DFT results

MgBeTe2 [I-42d]
functional: r2SCAN
ε_elec from r2SCAN: 5.96

monoclinic Ag2Ga2Al7BS16 [C2]
functional: r2SCAN
ε_elec from r2SCAN: 5.03

orthorhombic BaZnGeS4 [I222]
functional: r2SCAN
ε_elec from r2SCAN: 4.63

tetragonal Ag2MgGeS4 [I-4]
functional: r2SCAN
ε_elec from r2SCAN: 5.75